DFT results

Formula	Space group	Case	Theory	Work function φ [eV]
La2Sc	R32, rhombohedral	(10-10) facet, thickness t = 7.1 Å	HSE06	2.82
Zr2TaGe2	P4/mbm, tetragonal	(100) facet, thickness t = 10.4 Å	WC	3.83
Ag6Al	C2/m	(001) surface, 6.3 Å film	PBEsol	4.26
Zr6N2O	Pnnm, orthorhombic	(001) facet, thickness t = 4.9 Å	LDA	3.40
Hf2ZrO	Pnna, orthorhombic	(110) facet, thickness t = 9.4 Å	HSE06	3.32
Y3AlSe2	Immm, orthorhombic	(001) facet, thickness t = 6.3 Å	LDA	3.30
TiW6	R-3, rhombohedral	(11-20) facet, thickness t = 5.9 Å	optB88-vdW	4.32
NbWO4	I41md	(110) surface, 4.9 Å film	HISS	5.10